Calculated properties

first intermediate in the aqueous cleavage of the Si-H bond of SiH2(NH2)-H (a cluster model of hydrogen-rich nitride or polysilazane) by HF2⁻, 3 further explicit waters, etchant at 1 mol/L, associative path; at this point: adduct by ωB97M-V/SMD//B3LYP-D4 => Wiberg bond index of the Si–H bond to the leaving group 0.91, IAO charge on the central Si atom 1.02 e, intrinsic atomic orbital (IAO) charge of the departing hydrogen -0.19 e, WBI of the newly formed Si–F bond 0.43
second transition state in the aqueous cleavage of the Si-H bond of Si(SiH3)3-H (a cluster model of silicon) by HF, 2 further explicit waters, etchant at 1 mol/L, associative path; at this point: Si-H breaks and 2 H transfers by ωB97M-V/SMD//B3LYP-D4 => Wiberg bond index of the Si–H bond to the leaving group 0.39, IAO charge on the central Si atom 0.52 e, intrinsic atomic orbital (IAO) charge of the departing hydrogen -0.28 e
aqueous SiH(SiH3)(OH)-H, before any attack on the bond shown by the dash by ωB97M-V/SMD//B3LYP-D4 => Wiberg bond index of the Si–H bond to the leaving group 0.91, IAO charge on the central Si atom 0.87 e, intrinsic atomic orbital (IAO) charge of the departing hydrogen -0.18 e, E_HOMO -10.130 eV, energy of the lowest unoccupied molecular orbital (which may be diffuse) 0.879 eV
second transition state in the aqueous oxidation of the Si-H bond of Si(SiH3)2(OH)-H (a cluster model of silicon) by peracetic acid with HF, 3 further explicit waters, etchant at 1 mol/L, its parts already together, multistep oxidation; at this point: 4 H transfers by ωB97M-V/SMD//B3LYP-D4 => Wiberg bond index of the Si–H bond to the leaving group 0.90, IAO charge on the central Si atom 0.64 e, intrinsic atomic orbital (IAO) charge of the departing hydrogen -0.14 e
the second intermediate in the aqueous cleavage of the Si-H bond of Si(OSiH3)(SiH3)2-H (a cluster model of silicon's native oxide) by water (helped by H3PO4), 3 further explicit waters, etchant at 1 mol/L, associative path; at this point: adduct by ωB97M-V/SMD//B3LYP-D4 => Wiberg bond index of the Si–H bond to the leaving group 0.74, IAO charge on the central Si atom 0.76 e, intrinsic atomic orbital (IAO) charge of the departing hydrogen -0.28 e